{"formula": "clean NiSi(010) surface (indexed in Pnma with b as the shortest axis)", "case": "surface Ni atom (bonded to 6 Si, and to Zn of the adsorbate; 1.3 Å below the adsorbate-free surface's top heavy atom) beside reacted ZnMe2 (split into CH3Zn (on Ni and Si) and CH3 (on Si)), adsorbate coverage of 0.89 per nm²", "xc": "r2SCAN+rVV10", "remark": "the thin slab distorts; the surface is metastable, as it has a lower form; other products may be lower", "minimum Ni–Si bond length [angstrom]": 2.32, "maximum bond distance r_max(Ni–Si) [angstrom]": 2.50, "distance from surface Ni to the bonded Zn atom of the adsorbate [angstrom]": 2.76}